DFT results

Task: estimate the PBEsol ΔSCF on r2SCAN+rVV10 geometries result for a surface Hf atom (bonded to 7 O; 1.5 Å below the adsorbate-free surface's top heavy atom) beside intact adsorbed SF6 on surface-hydroxylated m-HfO2(-111) (2.3 OH_t and 2.3 OH_br per nm²) (θ = 0.76 nm⁻²) (remark: its lab check passed, but had no case like this; less sure for a transition metal in a compound).
Answer: core-level Hf 4f7/2 binding-energy shift (relative to the substrate's own line) 0.30 eV